cubic Si (space group Fd-3m), substitutional Rh on the Si site at the Lomer dislocation core, Burgers vector 1/2⟨110⟩, line along ⟨110⟩, glide plane (001), core structure: 5/7 ring, one defect per 15.4 Å of line by HSE06 on r2SCAN geometries (remark: the same calculation in r2SCAN missed its lab check; the crystal between the cell's cores is strongly sheared) -> binding energy to the dislocation (positive = attractive) at a Fermi level 0.23 eV above the VBM 0.42 eV, binding energy to the dislocation (positive = attractive) at a Fermi level 0.93 eV above the VBM 1.28 eV